bare Si$_{0.5}$Ge$_{0.5}$(100) slab with surface dimers buckled in a p(2 × 2) pattern, reacted TiCl4 (split into Cl3Ti (on Ge and Si) and Cl (on Si)), coverage 0.82 per nm²
functional: r²SCAN on r²SCAN+rVV10 geometries
remark: one random arrangement of the alloy; other products may be lower
vacuum level (VL) shift due to the adsorbate, referenced to the adsorbate-free surface: 0.26 eV

α-cristobalite SiO$_{2}$(101) slab with single (Q3) silanols at a coverage of 4.9 nm⁻², intact adsorbed B(NMe2)3, coverage 0.61 per nm²
functional: r²SCAN on r²SCAN+rVV10 geometries
vacuum level (VL) shift due to the adsorbate, referenced to the adsorbate-free surface: -0.77 eV